First-principles data

PBE0-D3(BJ)/SMD//B3LYP-D4 run on Al–O bond cleavage in Al(OH)F(H2O)-OAl(OH)2(H2O) (a cluster model of Al2O3) by H2O2 in aqueous solution with the reagent's O–O bond left intact, explicit solvation by 3 further H2O, 1 mol dm⁻³ etchant, mechanism in which the metal first coordinates the new ligand (remark: this method missed its lab check; includes the metal's uptake of water; the metal may hold too few waters; forms with a further bridge, which can be much lower, were left out) finished: reactant-complex free energy at 25 °C, referenced to the free reactants = -14.5 kJ/mol, first transition-state free energy referenced to the reactants at infinite separation (aluminum–oxygen bond formation, 25 °C) = 6.3 kJ/mol, free energy of intermediate 1 (bond not yet cleaved, new ligand other than water bound to the metal) at 25 °C with respect to the separated reactants = -6.4 kJ/mol, Gibbs free energy change from the isolated reactants to the second transition state (involving 3 H transfers) at 25 °C = 9.8 kJ/mol, second-intermediate free energy referenced to the free reactants (bond not yet broken, entering group other than water bonded to the metal, 25 °C) = -12.4 kJ/mol, G_rel of the 3rd TS (Al-O bond-breaking step, T = 25 °C, zero at isolated reactants) = 25.3 kJ/mol
r2SCAN with HSE06 band edges run on triclinic ordered Hf0.5Zr0.5O2 (P-1, #2), Au(Hf) center, ordered phase of the alloy (remark: spin-orbit coupling matters here, and is left out; less sure for a partly filled d or f shell; a charge may not be stable; the host's gap may be too narrow) finished: (-/2-) CTL above the VBM = 3.29 eV, (-/2-) CTL below the CBM = 2.09 eV, (2-/3-) CTL above the VBM = 3.42 eV, (2-/3-) CTL below the CBM = 1.96 eV
r2SCAN+rVV10 run on GaEt3 adsorbed on bare β-Ga2O3(010), molecular adsorption, coverage 0.73 nm⁻² (remark: not checked against measurements; the surface is metastable, as it has a lower form; at best metastable, as a reacted form is lower in r2SCAN+rVV10) finished: adsorption energy (negative if bound) = -2.25 eV
CCSD(T)//PBE0-D3(BJ) run on gas-phase reaction BH2(NHMe) → BH + MeNH2 (remark: not checked against measurements) finished: ΔH(298 K) of reaction = 487.3 kJ/mol